{"formula": "low-density amorphous structure of InGaZnO₄ at 4.75 grams per cubic centimetre", "case": "O atom (bonded to 1 In and 2 Zn at 1.86 to 2.00 Å), quenched sample no. 6, free of defects", "xc": "HSE06 on r2SCAN geometries", "remark": "such values missed their lab check; a learned potential made the glass", "NQCC C_Q for ¹⁷O [MHz]": 4.96}
{"formula": "monoclinic HfO₂", "sg": "P2₁/c", "case": "Mo_Hf center, spin-polarized, total moment 1 μB at charge state +1 and 2 μB at charge state 0", "xc": "HISS", "remark": "such values missed their lab check", "FWHM at 0 K of the luminescence from electron capture by a centre of charge +1 [eV]": 0.60}